Computed values

DFT-LDA gives ZnBa in #63 (remark: doubtful: it relaxed to a cell whose proportions differ from the given one's by over 8%) a mean atomic volume of 29.2 Å³ per atom.

mBEEF gives RuRh2Pt in I-4m2 (+1.5% uniaxial strain along [001], other dimensions held) a density of states within about 0.2 eV of the Fermi energy of 1.123 states/eV per atom, an average Fermi velocity of 4.661 10⁵ m/s, an E(ε) − E(0) of 3.833 meV atom⁻¹ and a stress along the uniaxial loading direction (positive for tension) of 6.844 GPa.

rVV10 gives Al2CaS4 in #166 an average electron effective mass of 0.26 m₀.

r2SCAN meta-GGA predicts that LaPtAs in P-6m2 has a unit-cell edge length a of 4.365 Å, a lattice constant c of 4.105 Å, a D_calc of 10.02 g/cm³ and an average distance from each atom to its closest neighbor of 2.764 Å.

Measurements on GaP0.75As0.25 (alloy, F-43m) find a band gap of 2.12 eV (300 K, indirect, single-crystal epitaxial film, optical measurement). SOGGA11-X predicts that Ga4P3As in P-43m has a calculated band gap of 3.70 eV.

DFT (PBEsol) predicts that Ba2HFI2 in #115 (-0.8% [110] uniaxial strain) has a calculated band gap of 3.40 eV.

PET-OMAD-S (machine-learned potential) gives CMo2 in #164 ((10-10) in-plane biaxial strain of +1.5%, no out-of-plane cell relaxation) an E(ε) − E(0) of 9.977 meV atom⁻¹ and a mean in-plane stress σ∥ (positive = tensile) of 8.401 GPa.

r2SCAN meta-GGA gives GaAlMg3O6 in #160 a mean atomic volume of 10.8 Å³ per atom.